Computed values

Within DFT-r2SCAN, BeHg3S4 (space group P-43m, No. 215) (at 0.5 GPa) is found to have an absorption edge at α = 10 μm⁻¹ of 2.359 eV, a reflectance R at λ = 589 nm of 26.32 %, an optical constant n at 589 nm of 3.061, an imaginary part of the refractive index at 589 nm of 0.356, an optical constant n at 193 nm of 2.307 and an imaginary part of the refractive index at 193 nm of 1.482.

stannite-type Cu2ZnSiS4 (+1.6% biaxial strain in the (110) plane) was studied in DFT-PBEsol, where its absorption edge at α = 10 μm⁻¹ equals 2.530 eV, its reflectance R at λ = 589 nm equals 28.00 %, its optical constant n at 589 nm equals 3.232, its imaginary part of the refractive index at 589 nm equals 0.212, its optical constant n at 193 nm equals 2.547 and its imaginary part of the refractive index at 193 nm equals 1.913.

KBaP (space group F-43m, No. 216) was studied in DFT-HSE06, where its absorption edge at α = 10 μm⁻¹ equals 2.673 eV, its reflectance R at λ = 589 nm equals 21.48 %, its optical constant n at 589 nm equals 2.727, its imaginary part of the refractive index at 589 nm equals 0.041 and its imaginary part of the refractive index at 193 nm equals 1.305.

Within HLE17, SrCuSeF (space group P4/nmm) (-0.75% biaxial strain in the (001) plane) is found to have an absorption edge at α = 10 μm⁻¹ of 3.447 eV, a reflectance R at λ = 589 nm of 16.72 %, an optical constant n at 589 nm of 2.384, an imaginary part of the refractive index at 589 nm of 0.000, an optical constant n at 193 nm of 2.023 and an imaginary part of the refractive index at 193 nm of 1.109.

Tl6WO12 (space group R-3, No. 148) was studied in DFT-PBEsol, where its absorption edge at α = 10 μm⁻¹ equals 2.055 eV, its reflectance R at λ = 589 nm equals 29.68 %, its optical constant n at 589 nm equals 3.297, its imaginary part of the refractive index at 589 nm equals 0.539, its optical constant n at 193 nm equals 1.760 and its imaginary part of the refractive index at 193 nm equals 0.808.

Within DD-RSH-CAM, Cs4Sr2Cl4IBr3 (space group Amm2) is found to have an absorption edge at α = 10 μm⁻¹ of 7.912 eV and an optical constant n at 193 nm of 1.784.

In the lab, SnS2 (P-3m1) shows a refractive index of 2.16 (along c). Within DFT (LDA), 4H-SnS2 is found to have an absorption edge at α = 10 μm⁻¹ of 2.054 eV, a reflectance R at λ = 589 nm of 34.13 %, an optical constant n at 589 nm of 3.730, an imaginary part of the refractive index at 589 nm of 0.527, an optical constant n at 193 nm of 2.053 and an imaginary part of the refractive index at 193 nm of 2.738.

Within r2SCAN+D3(BJ), ZrSe3 (space group P21/m, No. 11) (+2% biaxial strain in the (001) plane) is found to have an absorption edge at α = 10 μm⁻¹ of 1.851 eV, a reflectance R at λ = 589 nm of 31.20 %, an optical constant n at 589 nm of 3.409, an imaginary part of the refractive index at 589 nm of 0.618, an optical constant n at 193 nm of 1.526 and an imaginary part of the refractive index at 193 nm of 2.140.